According to DD-r2SCAN, Sb on Ga's site in beta-Ga2O3 in C2/m (on the Ga site with 6 O neighbours at a mean 2.00 Å, net spin 0 μB at charge +2 and 1 μB at charge +1) (remark: one charge is never the lowest (negative U)) has a (2+/1+) level relative to the valence band maximum of 4.63 eV and a (2+/1+) level's depth below the conduction band minimum of 0.91 eV.
According to r2SCAN on r2SCAN+rVV10 geometries, a C atom (bonded to 3 H and C) of intact adsorbed EtCOOH on clean monoclinic HfO₂(1̄11) surface (coverage 0.76 per nm²) (remark: at best metastable, as a reacted form is lower; a bond of the surface opens) has a ground-state Bader charge of C of 0.04 e, a Bader atomic charge q(C) in the core-hole final state, hole charge counted of -1.11 e and an extra electrons in the adsorbate's Bader volumes with the core hole relative to the ground state (overestimate of charge transfer) of 0.14.